compound  space group  case  functional  remark  result
Pb<sub>3</sub>CdSeTe<sub>3</sub>  Pmmm  neutral lead-on-tellurium antisite defect (PbTe) (site 1 of 2), 32-atom cell  DFT (LDA)  doubtful  net spin moment of the cell 0.399 μB; largest spin moment on one atom 0.114 μB
BaCuCrTe<sub>3</sub>  P2<sub>1</sub>/m  (010) surface, 4.2 Å film  PBEsol+SOC  -  electron affinity 4.35 eV
TiFe4Au  F-43m  W substituting for Ti, 1 in 4  DFT (LDA)  doubtful  density of states within about 0.4 eV of the Fermi level 1.045 states/eV per atom; spin polarisation near the Fermi level -20.08 %; net spin moment of the cell 25.76 μB; largest spin moment on one atom 1.859 μB
Ga6Al2N5P3  Pm  Ge substituting for P (site 1 of 3), 1 in 6  WC  doubtful: it includes the strain energy of another functional's geometry  substitution energy 1.35 eV
Nb<sub>4</sub>V<sub>2</sub>Mo<sub>3</sub>  P-3m1  (10-10) surface, 11.6 Å film  DFT-PBEsol  -  density of states within about 0.2 eV of the Fermi level 1.056 states/eV per atom
MgHfAs<sub>2</sub>  R-3m  -  TM  -  density of states within about 0.2 eV of the Fermi level 0.186 states/eV per atom; mean Fermi velocity 6.067 10⁵ m/s
K4Ta3NbO12  Im-3m  neutral O vacancy (next to 2 Ta), 40-atom cell, from the pure elements  SevenNet-0 (machine-learned potential)  -  formation energy 5.44 eV
Zn<sub>3</sub>S<sub>2</sub>Se  P3m1  (11-20) surface, 7.7 Å film  TPSS  -  electron affinity 3.46 eV
CdZnGeO<sub>4</sub>  Cm  -  MACE-MPA-0 (machine-learned potential)  -  shear modulus (Hill average) 29.67 GPa; Young's modulus (Hill average) 82.97 GPa; Poisson's ratio (Hill average) 0.398
D024 TiPt<sub>3</sub>  -  tungsten incorporated on the titanium sublattice (WTi) (site 1 of 2), 1 in 8  HSE12  -  density of states within about 0.4 eV of the Fermi level 0.236 states/eV per atom
Ge<sub>5</sub>Si<sub>9</sub>C<sub>2</sub>  Pm  tin incorporated on the silicon sublattice (SnSi) (site 4 of 9), 1 in 18  hybrid DFT (HSE06)  -  calculated gap between filled and empty levels 0.095 eV
monoclinic HfO2  P21/c  (100) surface, 15.1 Å film  DFT-PBEsol  -  ionization potential 7.27 eV
Sc<sub>3</sub>Zn<sub>2</sub>In  P4/mmm  (110) surface, 11.7 Å film  DFT (LDA)  doubtful: it includes the strain energy of another functional's geometry  surface energy 1.51 J/m²
SrPd<sub>4</sub>In  F-43m  copper incorporated on the palladium sublattice (CuPd), 1 in 16  PET-OMat-S (machine-learned potential)  -  substitution energy 0.26 eV
ScPdCuSn  F-43m  -  DFT-PBEsol  -  bulk modulus 128 GPa
MgHg<sub>2</sub>SSe<sub>2</sub>  Cmc2<sub>1</sub>  indium incorporated on the mercury sublattice (InHg), 1 in 12  r2SCAN+D3(BJ)  -  substitution energy -0.34 eV
YbRu<sub>2</sub>Ge<sub>2</sub>  I4/mmm  (100) surface, 4.2 Å film  DFT (r2SCAN)  -  work function 4.36 eV
V<sub>9</sub>Ir  C2/m  (110) surface, 7.9 Å film  DFT (LDA)  -  work function 3.90 eV
Sr<sub>2</sub>SbBr  I4<sub>1</sub>/amd  -  DFT (LDA)  -  elastic constant C13 10.44 GPa; elastic constant C33 56.89 GPa; elastic constant C44 12.37 GPa; Poisson's ratio (Hill average) 0.253; longitudinal speed of sound in a polycrystal 3.560 km/s; transverse speed of sound in a polycrystal 2.047 km/s
Y<sub>3</sub>Sb<sub>2</sub>Te  -  thin film exposing the (10-10) face, about 11 Å thick ({211} on the underlying cubic axes), with Lu for the outermost Y  DFT-PBEsol  -  density of states within about 0.2 eV of the Fermi level 0.623 states/eV per atom
Zr<sub>2</sub>B  R3m  neutral zirconium vacancy (VZr) (site 1 of 4), 24-atom cell, Zr-rich  r2SCAN-L  doubtful: it includes the strain energy of another functional's geometry  formation energy 3.75 eV
LaTi<sub>2</sub>Ga<sub>4</sub>  I4/mmm  (101) surface, 12.7 Å film  hybrid DFT (HSE06)  -  work function 4.35 eV
orthorhombic PtSi  Pnma  -  optB86b-vdW  -  density of states within about 0.4 eV of the Fermi level 0.247 states/eV per atom
Ta<sub>2</sub>Mo<sub>3</sub>  P4/mmm  (110) surface, 9.0 Å film  EAM (force field)  -  surface energy 2.15 J/m²
K2SrPbGe2O7  P3  -  MACE-MPA-0 (machine-learned potential)  -  volume 19.1 Å³ per atom
Sc<sub>6</sub>In<sub>2</sub>O  Fm-3m  (111) surface, 10.3 Å film  DFT (r2SCAN)  -  density of states within about 0.2 eV of the Fermi level 1.275 states/eV per atom
Hf<sub>3</sub>Zn<sub>2</sub>  P4/mmm  (110) surface, 6.8 Å film  DFT-PBEsol  -  density of states within about 0.2 eV of the Fermi level 1.021 states/eV per atom
Cs<sub>2</sub>Pt<sub>3</sub>Te<sub>4</sub>  Fmmm  -  hybrid DFT (HSE06)  -  mean electron effective mass 0.58 electron masses
BaCaGa2Si2  P63/mmc  neutral Si-on-Ga antisite, 36-atom cell  r2SCAN+SOC  -  density of states within about 0.4 eV of the Fermi level 0.345 states/eV per atom
LaRhGeO  P4/nmm  -  DFT-PBEsol  -  calculated band gap 0.00 eV
YZr<sub>2</sub>Ga<sub>9</sub>  P4/mmm  neutral carbon in an interstitial position (C<sub>i</sub>), 24-atom cell  DFT (r2SCAN)  -  largest shift of a host atom 0.153 Å
LaYAgZn  P4mm  (110) surface, 10.2 Å film  hybrid DFT (HSE06)  -  calculated band gap 0.00 eV